second transition state in the aqueous oxidation of the Si-Ge bond of SiH2(OH)-GeH3 (a cluster model of SiGe) by H2O2 with HF, 3 further explicit waters, etchant at 1 mol/L, its parts already together, multistep oxidation; at this point: Ge-O forms, Si-Ge breaks, O-O breaks and 3 H transfers
functional: ωB97M-V/SMD//B3LYP-D4
Wiberg bond order between the central Si and the leaving Ge: 0.72
q_IAO(central Si): 1.01 e
leaving-germanium IAO charge: 0.12 e

second transition state in the aqueous oxidation of the Si-Ge bond of Si(GeH3)(OH)2-GeH3 (a cluster model of SiGe) by HO2⁻, 4 further explicit waters, etchant at 1 mol/L, multistep oxidation; at this point: Ge-O forms, Si-Ge breaks, O-O breaks and H transfer
functional: ωB97M-V/SMD//B3LYP-D4
Wiberg bond order between the central Si and the leaving Ge: 0.61
q_IAO(central Si): 1.32 e
leaving-germanium IAO charge: 0.12 e

the first intermediate in the aqueous oxidation of the Si-Ge bond of SiH(GeH3)(OH)-GeH3 (a cluster model of SiGe) by H2SO5, 3 further explicit waters, etchant at 1 mol/L, its parts already together, multistep oxidation; at this point: adduct
functional: ωB97M-V/SMD//B3LYP-D4
Wiberg bond order between the central Si and the leaving Ge: 0.98
q_IAO(central Si): 0.65 e
leaving-germanium IAO charge: 0.25 e

intermediate in the aqueous oxidation of the Si-Ge bond of Si(GeH3)2(OH)-GeH3 (a cluster model of SiGe) by H2O2 with NH3, 3 further explicit waters, etchant at 1 mol/L, its parts already together, multistep oxidation; at this point: adduct
functional: ωB97M-V/SMD//B3LYP-D4
Wiberg bond order between the central Si and the leaving Ge: 0.86
q_IAO(central Si): 0.87 e
leaving-germanium IAO charge: 0.13 e